Computed values

| Formula | Symmetry | Functional | Result | measured |
|---|---|---|---|---|
| Ir₅MgY₂B₂ | P4/mbm, tetragonal | r²SCAN | ε2^inter(3 eV) 13; ε2^inter(5 eV) 9.8 | - |
| SiO2 | I4/mmm | r²SCAN | formation energy per atom -3.0 eV atom⁻¹ | SiO2 (low quartz (α), P3121): formation enthalpy -910.7 kJ/mol (298 K) |
| Ga₄PtRh₃Y₂ | P4̄m2, tetragonal | r²SCAN | formation energy per atom -0.9 eV atom⁻¹ | - |
| ZnCuCa₂ | P4/mmm, tetragonal | r²SCAN | unscreened Drude plasma frequency ħω_p 6.05 eV; minimum unscreened ħω_p over polarizations 6.00 eV; position of the lowest plasmon resonance 11.22 eV; localized surface plasmon resonance quality factor −ε1/ε2 at 633 nm 1.1; solar absorptance of an opaque sample 29 %; VLT (10 nm film) 55 % | - |
| CePO₄Cl | C2/m, monoclinic | HSE06 | theoretical bandgap 2.2 eV | - |
| elpasolite caesium silver indium chloride | - | r²SCAN+rVV10 shifted to the HSE06 gap | zero-frequency electronic refractive index 1.85; electronic contribution to the dielectric constant 3.41; index of refraction at 589 nm 1.90; direct optical absorption onset E_onset at 1 μm⁻¹ 3.12 eV; theoretical blueshift of the absorption onset from the bandgap 0.75 eV; direct optical absorption onset E_onset at 10 μm⁻¹ 4.23 eV | - |
| CdNaSb | Pnma, orthorhombic | r²SCAN+rVV10 | mean Bader basin volume V_Bader of Na 10.4 Å3; mean Bader basin volume V_Bader of Cd 25.2 Å3; mean Bader basin volume V_Bader of Sb 43.6 Å3 | - |
| La2AgAu3Zn4 | P-4m2 | r²SCAN | stiffness matrix element C11 97.7 GPa; stiffness matrix element C12 86.5 GPa; stiffness matrix element C13 83.1 GPa; stiffness matrix element C33 110 GPa; stiffness matrix element C44 27.9 GPa; stiffness matrix element C66 5.5 GPa | - |